{"formula": "reactant complex of the gas-phase abstraction Ir(acac)(CO)2 + NH2 → Ir(CH3C(O)CHC(CH2)O)(CO)2 + NH3", "case": "doublet; acac: acetylacetonate", "xc": "ωB97X-D3(BJ)", "ΔS with respect to the free reactants at 298 K and 1 bar [J/(mol K)]": -100.6, "Hirshfeld group charge Q of the atoms originating from the first reactant [e]": 0.02, "integrated spin density on the atoms of reactant 1": 0.03}
{"formula": "intermediate formed when HfF4 undergoes gas-phase ligand exchange with AlI3 to yield HfF3I and AlFI2", "case": "singlet, both breaking and forming bonds present, off the reaction path", "xc": "ωB97X-D3(BJ)", "ΔS with respect to the free reactants at 298 K and 1 bar [J/(mol K)]": -168.1, "length of the extra hafnium-iodine bond connecting the two reaction partners [Å]": 3.04, "Mayer bond order (MBO) of the additional Hf–I bond linking the reactants": 0.42, "Hirshfeld group charge Q of the atoms originating from the first reactant [e]": -0.25}
{"formula": "initial complex formed between NbBr5 and CH3OH in the gas phase before protolytic cleavage to Nb(CH3O)Br4 and HBr", "case": "singlet state", "xc": "ωB97X-D3(BJ)", "ΔS with respect to the free reactants at 298 K and 1 bar [J/(mol K)]": -150.7, "Hirshfeld group charge Q of the atoms originating from the first reactant [e]": -0.17}
{"formula": "product complex of the gas-phase abstraction Ni(tmeda)Cl2 + H → Ni(tmeda)Cl + HCl", "case": "doublet; tmeda: tetramethylethylenediamine", "xc": "ωB97X-D3(BJ)", "ΔS with respect to the free reactants at 298 K and 1 bar [J/(mol K)]": -83.5, "length of the extra chlorine-hydrogen bond connecting the two reaction partners [Å]": 2.09, "Mayer bond order (MBO) of the additional Cl–H bond linking the reactants": 0.14, "Hirshfeld group charge Q of the atoms originating from the first reactant [e]": -0.09, "integrated spin density on the atoms of reactant 1": 1.00}
{"formula": "reactant complex of the gas-phase abstraction Ir(MeCp)(chd) + CH3 → Ir(cyclo[C(CH2)CHCHCHCH])(chd) + CH4", "case": "doublet; chd: 1,3-cyclohexadiene", "xc": "ωB97X-D3(BJ)", "ΔS with respect to the free reactants at 298 K and 1 bar [J/(mol K)]": -104.1, "Hirshfeld group charge Q of the atoms originating from the first reactant [e]": 0.00, "integrated spin density on the atoms of reactant 1": 0.02}
{"formula": "the reactant complex of the gas-phase protolysis ZnCl2 + HCOOH → Zn(HCOO)Cl + HCl", "case": "singlet", "xc": "ωB97X-D3(BJ)", "ΔS with respect to the free reactants at 298 K and 1 bar [J/(mol K)]": -139.5, "Hirshfeld group charge Q of the atoms originating from the first reactant [e]": -0.11}
{"formula": "product complex of the gas-phase protolysis Mo(CH2CHCH2)Cp(CO)2 + HCOOH → Mo(CH2CHCH2)(HCOO)(CO)2 + CpH", "case": "singlet state", "xc": "ωB97X-D3(BJ)", "ΔS with respect to the free reactants at 298 K and 1 bar [J/(mol K)]": -179.3, "Hirshfeld group charge Q of the atoms originating from the first reactant [e]": 0.35}
{"formula": "W(CO)5···N2H4 precursor complex on the gas-phase oxidative-addition pathway to W(NH2)2(CO)5", "case": "singlet state", "xc": "ωB97X-D3(BJ)", "ΔS with respect to the free reactants at 298 K and 1 bar [J/(mol K)]": -152.2, "Hirshfeld group charge Q of the atoms originating from the first reactant [e]": -0.25}
{"formula": "the reactant complex of the gas-phase ligand exchange Al(CH3)2Cl + SiH3N(CH3)2 → Al(N(CH3)2)(CH3)2 + SiH3Cl", "case": "singlet", "xc": "ωB97X-D3(BJ)", "ΔS with respect to the free reactants at 298 K and 1 bar [J/(mol K)]": -200.5, "Hirshfeld group charge Q of the atoms originating from the first reactant [e]": -0.29}
{"formula": "the reactant complex of the gas-phase oxidative addition Ir(C2H4)(acac) + HCl → IrH(C2H4)(acac)Cl", "case": "singlet; acac: acetylacetonate", "xc": "ωB97X-D3(BJ)", "ΔS with respect to the free reactants at 298 K and 1 bar [J/(mol K)]": -143.6, "Hirshfeld group charge Q of the atoms originating from the first reactant [e]": -0.23}
{"formula": "intermediate of the gas-phase reaction Hf(N(CH3)2)4 + cyclo[NHSiH2NHSiH2] → Hf(NHSiH2NHSiH2N(CH3)2)(N(CH3)2)3", "case": "singlet, with both the old and the new bonds; second reactant: a molecular model of a silazane ring of two Si; surface modeled: silicon nitride", "xc": "ωB97X-D3(BJ)", "remark": "a structure keeps a stray imaginary mode", "ΔS with respect to the free reactants at 298 K and 1 bar [J/(mol K)]": -222.0}
{"formula": "reactant complex (RC) for the ligand-exchange reaction MoO2F2 + Al(CH3)3 → MoO2(CH3)F + Al(CH3)2F in the gas phase", "case": "singlet state", "xc": "ωB97X-D3(BJ)", "ΔS with respect to the free reactants at 298 K and 1 bar [J/(mol K)]": -178.0, "length of the extra oxygen-aluminum bond connecting the two reaction partners [Å]": 1.95, "Mayer bond order (MBO) of the additional O–Al bond linking the reactants": 0.46, "Hirshfeld group charge Q of the atoms originating from the first reactant [e]": 0.09}
{"formula": "post-reaction complex of the gas-phase protolysis RhCl(CO)2 + HI → RhI(CO)2 + HCl", "case": "singlet state", "xc": "ωB97X-D3(BJ)", "ΔS with respect to the free reactants at 298 K and 1 bar [J/(mol K)]": -143.8, "Hirshfeld group charge Q of the atoms originating from the first reactant [e]": 0.14}
{"formula": "the reactant complex of the gas-phase oxidative addition Rh(acac) + H2O → RhH(acac)(OH)", "case": "triplet; acac: acetylacetonate", "xc": "ωB97X-D3(BJ)", "remark": "a ground state's spin is unsure", "ΔS with respect to the free reactants at 298 K and 1 bar [J/(mol K)]": -127.9}
{"formula": "the product complex of the gas-phase reaction Al(CH3)3 + Si(NH2)4 → Al(CH3)2(NH2) + Si(CH3)(NH2)3", "case": "singlet; second reactant: a molecular model of an amino group; surface modeled: silicon nitride", "xc": "ωB97X-D3(BJ)", "ΔS with respect to the free reactants at 298 K and 1 bar [J/(mol K)]": -163.6, "length of the extra aluminum-nitrogen bond connecting the two reaction partners [Å]": 2.06, "Mayer bond order (MBO) of the additional Al–N bond linking the reactants": 0.53, "Hirshfeld group charge Q of the atoms originating from the first reactant [e]": -0.10}
{"formula": "gas-phase association complex of WCl5 and cyclo-(OSiH2OSiH2OSiH2) preceding formation of W(OSiH2OSiH2OSiH2Cl)Cl4", "case": "doublet; second reactant: a molecular model of a siloxane ring of three Si; surface modeled: silica", "xc": "ωB97X-D3(BJ)", "ΔS with respect to the free reactants at 298 K and 1 bar [J/(mol K)]": -175.7, "Hirshfeld group charge Q of the atoms originating from the first reactant [e]": -0.05, "integrated spin density on the atoms of reactant 1": 0.98}
{"formula": "the reactant complex of the gas-phase abstraction Ru(CH2CHCHCH2)(PhEt) + OH → Ru(cyclo[C(CHCH3)CHCHCHCHCH])(CH2CHCHCH2) + H2O", "case": "doublet; PhEt: ethylbenzene", "xc": "ωB97X-D3(BJ) (ωB97X-V for some structures)", "ΔS with respect to the free reactants at 298 K and 1 bar [J/(mol K)]": -119.9}
{"formula": "reaction intermediate (HfF4 + SiCl2 → Hf(SiCl2F)F3, insertion, gas phase)", "case": "singlet state, after bond formation but before bond cleavage", "xc": "ωB97X-D3(BJ)", "ΔS with respect to the free reactants at 298 K and 1 bar [J/(mol K)]": -163.2, "length of the extra hafnium-chlorine bond connecting the two reaction partners [Å]": 2.67, "Mayer bond order (MBO) of the additional Hf–Cl bond linking the reactants": 0.40, "Hirshfeld group charge Q of the atoms originating from the first reactant [e]": -0.16}
{"formula": "the product complex of the gas-phase ligand exchange Ta(CH3O)5 + AlH3 → TaH(CH3O)4 + AlH2(CH3O)", "case": "singlet", "xc": "ωB97X-D3(BJ)", "ΔS with respect to the free reactants at 298 K and 1 bar [J/(mol K)]": -179.5, "length of the extra oxygen-aluminum bond connecting the two reaction partners [Å]": 1.83, "Mayer bond order (MBO) of the additional O–Al bond linking the reactants": 0.67, "Hirshfeld group charge Q of the atoms originating from the first reactant [e]": 0.17}
{"formula": "initial complex formed between CuI and N2H4 in the gas phase before protolytic cleavage to Cu(NH2NH) and HI", "case": "singlet state", "xc": "ωB97X-D3(BJ)", "ΔS with respect to the free reactants at 298 K and 1 bar [J/(mol K)]": -135.6, "Hirshfeld group charge Q of the atoms originating from the first reactant [e]": -0.22}
{"formula": "the reactant complex of the gas-phase protolysis MoCl5 + CH3CH(CH3)OH → Mo(CH3CH(CH3)O)Cl4 + HCl", "case": "doublet", "xc": "ωB97X-D3(BJ)", "ΔS with respect to the free reactants at 298 K and 1 bar [J/(mol K)]": -176.1, "Hirshfeld group charge Q of the atoms originating from the first reactant [e]": -0.19, "integrated spin density on the atoms of reactant 1": 1.00}
{"formula": "product adduct in the gas-phase ligand-exchange reaction of RhCl3 with AlH(CH3)2 to give RhHCl2 and Al(CH3)2Cl", "case": "singlet state", "xc": "ωB97X-D3(BJ)", "remark": "a ground state's spin is unsure", "ΔS with respect to the free reactants at 298 K and 1 bar [J/(mol K)]": -194.4}
{"formula": "product complex (PC) for the abstraction InF3(g) + SiCl3(g) → InF2(g) + SiCl3F(g)", "case": "2S+1 = 2", "xc": "ωB97X-D3(BJ)", "ΔS with respect to the free reactants at 298 K and 1 bar [J/(mol K)]": -147.9, "Hirshfeld group charge Q of the atoms originating from the first reactant [e]": -0.25, "integrated spin density on the atoms of reactant 1": 1.00}
{"formula": "reactant complex of the gas-phase reaction HN(CH3)2 + SiF(OSiH3)3 → HF + Si(OSiH3)3(N(CH3)2)", "case": "singlet; second reactant: a molecular model of a fluoride; surface modeled: silica", "xc": "ωB97X-D3(BJ)", "ΔS with respect to the free reactants at 298 K and 1 bar [J/(mol K)]": -201.0, "Hirshfeld group charge Q of the atoms originating from the first reactant [e]": 0.31}
{"formula": "reactant complex (RC) for the insertion reaction TaI5 + SiCl2 → Ta(SiCl2I)I4 in the gas phase", "case": "singlet state", "xc": "ωB97X-D3(BJ)", "ΔS with respect to the free reactants at 298 K and 1 bar [J/(mol K)]": -168.4, "length of the extra tantalum-chlorine bond connecting the two reaction partners [Å]": 2.55, "Mayer bond order (MBO) of the additional Ta–Cl bond linking the reactants": 0.58, "Hirshfeld group charge Q of the atoms originating from the first reactant [e]": 0.08}
{"formula": "product complex of the gas-phase oxygen transfer Ir(MeCp) + N2O → IrO(MeCp) + N2", "case": "triplet multiplicity", "xc": "ωB97X-D3(BJ)", "ΔS with respect to the free reactants at 298 K and 1 bar [J/(mol K)]": -152.7, "Ir···N separation in the shorter of the additional bonds joining the reactants [Å]": 1.98, "Ir–N Mayer bond order (shorter extra bond linking the reactants)": 0.67, "d(Ir–N) of the longer extra bond linking the two reactants [Å]": 3.08, "Mayer bond order of the longer additional Ir-N bond between the two reactants": 0.13, "Hirshfeld group charge Q of the atoms originating from the first reactant [e]": 0.24}
{"formula": "gas-phase association complex of WCl5 and cyclo-(OSiH2OSiH2) preceding formation of W(OSiH2OSiH2Cl)Cl4", "case": "doublet; second reactant: a molecular model of a siloxane ring of two Si; surface modeled: silica", "xc": "ωB97X-D3(BJ)", "ΔS with respect to the free reactants at 298 K and 1 bar [J/(mol K)]": -152.5, "Hirshfeld group charge Q of the atoms originating from the first reactant [e]": -0.14, "integrated spin density on the atoms of reactant 1": 0.98}
{"formula": "reactant complex of the gas-phase reaction Al(CH3CH(CH3)O)(CH3)2 + SiH(OSiH3)3 → Al(Si(OSiH3)3)(CH3CH(CH3)O)(CH3) + CH4", "case": "singlet; second reactant: a molecular model of a hydride; surface modeled: silica", "xc": "ωB97X-D3(BJ)", "ΔS with respect to the free reactants at 298 K and 1 bar [J/(mol K)]": -229.7, "length of the extra aluminum-oxygen bond connecting the two reaction partners [Å]": 1.89, "Mayer bond order (MBO) of the additional Al–O bond linking the reactants": 0.56, "length of the extra oxygen-silicon bond connecting the two reaction partners [Å]": 1.91, "Mayer bond order (MBO) of the additional O–Si bond linking the reactants": 0.58, "Hirshfeld group charge Q of the atoms originating from the first reactant [e]": 0.05}
{"formula": "reactant complex (RC) for the ligand-exchange reaction TaI5 + SiH3N(CH3)2 → Ta(N(CH3)2)I4 + SiH3I in the gas phase", "case": "singlet state", "xc": "ωB97X-D3(BJ)", "ΔS with respect to the free reactants at 298 K and 1 bar [J/(mol K)]": -202.4, "Hirshfeld group charge Q of the atoms originating from the first reactant [e]": -0.10}
{"formula": "prereaction complex for Si(OCH3)3(CH2CH2CH3)(g) + Si(O)(OSiH3)3(g) → Si(OCH3)3(CH2CHCH3)(g) + Si(OH)(OSiH3)3(g)", "case": "doublet; second reactant: a molecular model of a non-bridging oxygen, which is an Si-O radical; surface modeled: silica", "xc": "ωB97X-D3(BJ)", "ΔS with respect to the free reactants at 298 K and 1 bar [J/(mol K)]": -232.2, "Hirshfeld group charge Q of the atoms originating from the first reactant [e]": 0.12, "integrated spin density on the atoms of reactant 1": 0.08}
{"formula": "the reactant complex of the gas-phase reaction Si(CH3)3(N(CH3)2) + Si(OH)(CH3)(OSiH3)2 → Si(CH3)(OSiH3)2(OSi(CH3)3) + HN(CH3)2", "case": "singlet; second reactant: a molecular model of a silanol beside a methyl; surface modeled: a low-k organosilicate", "xc": "ωB97X-D3(BJ)", "ΔS with respect to the free reactants at 298 K and 1 bar [J/(mol K)]": -199.4, "Hirshfeld group charge Q of the atoms originating from the first reactant [e]": 0.14}
{"formula": "the reactant complex of the gas-phase reaction HfI4 + SiH(OSiH3)3 → Hf(Si(OSiH3)3)I3 + HI", "case": "singlet; second reactant: a molecular model of a hydride; surface modeled: silica", "xc": "ωB97X-D3(BJ)", "ΔS with respect to the free reactants at 298 K and 1 bar [J/(mol K)]": -197.0, "length of the extra hafnium-oxygen bond connecting the two reaction partners [Å]": 2.31, "Mayer bond order (MBO) of the additional Hf–O bond linking the reactants": 0.30, "Hirshfeld group charge Q of the atoms originating from the first reactant [e]": -0.02}